r2SCAN+rVV10 predicts that La3Y2ScTe6 (space group C2/m) has an electrons per atom (filled shells, La 5d) of 2.3, an electrons per atom (filled shells, La 4f) of 0.2, a band centre from the Fermi level (filled shells, La 4f) of -1.91 eV, an electrons per atom (filled shells, Y 4d) of 2.2, an electrons per atom (filled shells, Sc 3d) of 1.9 and a band centre from the Fermi level (filled shells, Sc 3d) of -2.64 eV. r2SCAN+rVV10 gives monoclinic TlCs3Br4 (space group #13) an electrons per atom (filled shells, Cs 5p) of 6.0, a band centre from the valence band top (filled shells, Cs 5p) of -6.85 eV, an electrons per atom (filled shells, Tl 6s) of 2.0, a band centre from the valence band top (filled shells, Tl 6s) of -3.28 eV, an electrons per atom (filled shells, Tl 6p) of 0.8 and an electrons per atom (filled shells, Br 4p) of 5.7.